First-principles data

Q: What does PBE0-1/3 give for NaBe2Zn2P3 (space group C2/m) (R-3m ordering, 67% unlike pairs)?
A: The median optical transition energy is 6.496 eV.

Q: What does PBEsol give for ScBiO4 (space group Cmmm) (-0.5% biaxial strain in the (010) plane)?
A: The median optical transition energy is 5.827 eV, the E_strained − E_unstrained is 1.067 meV/atom and the average in-plane stress (tensile positive) is -2.283 GPa.

Task: estimate the HSE06+BSE result for CaSiF6 (space group R-3) ([0001] axis strained by +2%, remaining dimensions unchanged).
Answer: median optical transition energy 13.34 eV

Task: estimate the revTPSS result for Cs5AuO2Te (space group P4/mmm) (-0.75% uniaxial strain parallel to [001]).
Answer: median optical transition energy 5.713 eV